{"formula": "CdZnO2", "sg": "P-4m2", "xc": "PBE0-1/3", "remark": "doubtful: it includes the strain energy of another functional's geometry", "mixing enthalpy with respect to F-43m ZnO and F-43m CdO [meV/atom]": 28.09}